| Formula | Space group | System | Theory | Smallest-magnitude principal value of the ¹³C hyperfine tensor [MHz] | A(¹³C) principal value (second largest in magnitude) [MHz] | Principal ¹³C hyperfine coupling constant of largest magnitude [MHz] | Core contribution to A<sub>iso</sub>(¹³C) [MHz] |
|---|---|---|---|---|---|---|---|
| 4H-SiC | P63mc | P on Si's site next to a vacancy of Si, 4H polytype, charge -2, spin 1/2, on the hexagonal site of Si and the quasi-cubic site of Si, about C1 symmetry, nucleus: C with 3 Si at 1.78 to 1.79 Å, 3.38 Å from the atom with the most spin | HSE06 hybrid DFT | 13.4 | 13.5 | 46.5 | -12.4 |